r²SCAN+rVV10 run on amorphous As7Te73Se20 (remark: a learned potential made the glass) finished: density ρ = 5.471 g/cc, elastic modulus (E) = 18.6 GPa, average coordination number = 2.29, average bond distance = 2.731 Å, formation energy per atom = 0.106 eV per atom
a learned potential run on a-Ge₁₆S₈₄ finished: density ρ = 2.236 g/cc, number density n = 34.92 atoms/nm³, average coordination number = 2.322
r²SCAN with HSE06's shift run on amorphous Hf79Al12Si9 oxide (remark: a learned potential made the glass) finished: calculated Tauc gap = 5.64 eV, index of refraction at 633 nm = 2.021
r²SCAN+rVV10 run on a-Sb₄₀S₆₀ (remark: a learned potential made the glass) finished: density ρ = 4.025 g/cc, elastic modulus (E) = 17.5 GPa, average coordination number = 2.46, average bond distance = 2.494 Å, formation energy per atom = -0.224 eV per atom